{"compound": "cassiterite (SnO₂)", "system": "Pd dopant on a Sn site, charge -1, spin 1/2, about C2h symmetry, nucleus: Sn with 6 O at 2.05 to 2.08 Å, 3.69 Å from the atom with the most spin, mean of 4 alike", "method": "DD-PBE0 on HSE06 geometries", "remark": "the isotropic part lacks core polarization", "a_iso(¹¹⁹Sn) [MHz]": -32.1, "A_dip(¹¹⁹Sn) (A∥ = A_iso + 2A_dip) [MHz]": -1.31}
{"compound": "rock salt MgO", "system": "Sn dopant on a Mg site, charge +1, spin 1/2, about Oh symmetry, nucleus: Sn with 6 O at 2.18 Å, part of the defect and with the most spin", "method": "DFT-HSE06", "remark": "this charge is never the stable one; the isotropic part lacks core polarization", "a_iso(¹¹⁹Sn) [MHz]": -24734, "A_dip(¹¹⁹Sn) (A∥ = A_iso + 2A_dip) [MHz]": 0.00}